Computed values

Q: What does r²SCAN+rVV10 give for the reaction OH* + AcOH → OAc* + H2O (surface group's replacement) on hydroxylated β-Ga2O3(010), with 5.8 terminal OH and 5.8 bridging OH per nm² (1.37 nm² cell)?
A: The d(H–O) at the TS (bond formed) is 1.20 angstrom, the d(Ga–O) at the TS (bond formed) is 2.04 angstrom, the TS bond length of the O–H bond that is cleaved is 1.21 angstrom, the TS bond length of the Ga–O bond that is cleaved is 1.98 angstrom and the lower limit of the transition-state imaginary frequency is 110 cm-1.